## K3BaCoHf4O12 in P3m1
HSE06 results
calculated band gap: 3.24 eV

## BaAl2Ge2 in I4/mmm, (103) surface
PBEsol results
work function: 3.70 eV

## Nb3V3O8 in P21/m, gap: HSE06, wavelength: 1550, thickness: 500
an independent-particle absorption spectrum (r2SCAN+U, shifted to HSE06's gap) results
calculated height of the onset of absorption above the band gap: 0.23 eV
refractive index at 1550 nm: 3.06
birefringence at 1550 nm: 0.971

## Cs3SrSiSe2S2I in P21/c
r2SCAN results
shear modulus: 6 GPa
Young's modulus: 16 GPa

## Tl2PbVO4 in P21/m
r2SCAN+U results
bulk modulus: 25 GPa

## Sr5AuBi3 in P63/mcm
r2SCAN+rVV10 results
volume: 34.5 Å³/atom

## Co2P in P-6
r2SCAN results
net moment: 0.00 μB/atom

## Ba3Sc2Si3Te12 in Ia-3d
r2SCAN+rVV10 results
net moment: 0.00 μB/atom

## SrCoN in P4/mmm
r2SCAN results
density: 5.12 g/cm³
energy above competing phases: -9 meV/atom
cohesive energy: 4.37 eV/atom

## Hf4Ta2C5 in R-3m
r2SCAN+D4 results
energy of formation: -0.99 eV/atom

## L11 CoPt, compare: mixture
PBEsol against the same mixture relaxed again results
energy in PBEsol above the mixture of its competing phases: 74 meV per atom

## TiOSe in I4/m
r2SCAN+rVV10 results
net moment: 0.00 μB/atom

## GeV2O4 in Fd-3m
r2SCAN+U results
volume: 10.7 Å³/atom

## Ba6ZrO8 in Fm-3m
r2SCAN+rVV10 results
volume: 20.6 Å³/atom

## SnO in R3
TASK results
calculated excess of the least direct gap over the band gap in TASK: 0.19 eV

## CdZnHfS4 in Imma
r2SCANh results
calculated band gap: 1.17 eV

## Hg2MoO4 in P21/c
HSE06 results
calculated least direct gap: 3.54 eV
calculated band gap with spin-orbit coupling: 3.47 eV
density: 6.77 g/cm³
energy above competing phases: -53 meV/atom

## PaNiSn in F-43m
r2SCAN results
net moment: 0.28 μB/atom

## Rb2ZnGeTe4 in C2/c
r2SCAN+rVV10 results
volume: 36.8 Å³/atom

## ScZr2N3 in P4/nmm, spin-orbit: if heavy
r2SCAN results
phonon-limited resistivity at 300 K along the best direction: 15.22 μΩ cm
ratio of the highest to the lowest resistivity by direction: 1.55
phonon-limited resistivity at 77 K by Ziman's formula in r2SCAN, with any correction for spin-orbit coupling: 1.41 μΩ cm
rise of the phonon-limited resistivity with temperature at 300 K in r2SCAN, with any correction for spin-orbit coupling: 0.439 % per K
Drude lifetime of the electrons at 300 K in r2SCAN, with any correction for spin-orbit coupling: 6.2 fs
plasma energy in r2SCAN, with any correction for spin-orbit coupling: 6.78 eV

## Zn3Zr2TiN6 in P31m
r2SCANh, of the electrons alone, at long wavelengths results
birefringence: 0.333
refractive index: 2.809

## Mg2Si5O12 in P2/c
r2SCAN results
bulk modulus: 47 GPa

## Ra(N3)F in P4/nmm
HSE06 results
volume: 18.2 Å³/atom

## Ir3Sn2Ge in P-62m, spin-orbit: if heavy
the Boltzmann equation for a metal (r2SCAN, scaled by Ziman's formula, with PBEsol's spin-orbit correction) results
phonon-limited resistivity at 77 K by Ziman's formula in r2SCAN, with any correction for spin-orbit coupling: 1.17 μΩ cm